Calculated properties

LuNiBC [P4/nmm] by r2SCAN -> unscreened plasma energy of free electrons 3.51 eV, least unscreened plasma energy over polarisations 3.41 eV, lowest plasmon 18.79 eV, sunlight absorbed by an opaque piece 49 %, daylight through a 10 nm film 26 %, width of hyperbolic range 0.00 eV
ScAgGa2 [Pnma] by r2SCAN -> plasma frequency 1.34 eV, rms Fermi velocity 3.29 ×10⁵ m/s, resistivity times mean free path 101 ×10⁻¹⁶ Ω m², lowest plasma frequency 0.93 eV, highest plasma frequency 1.51 eV, resistivity times mean free path along best axis 81.5 ×10⁻¹⁶ Ω m²
Tl3InBr4 [I4/mmm] by r2SCAN+rVV10 -> mean Bader basin volume (Tl) 32.8 Å³, mean Bader basin volume (In) 31.9 Å³, mean Bader basin volume (Br) 39.0 Å³
Ra2CuBr6 [P21/c] by r2SCAN+U+rVV10 -> sizes of spin moments (with spin-orbit coupling, Cu) 0.49 μB, net spin moment (with spin-orbit coupling) 1.00 μB per formula unit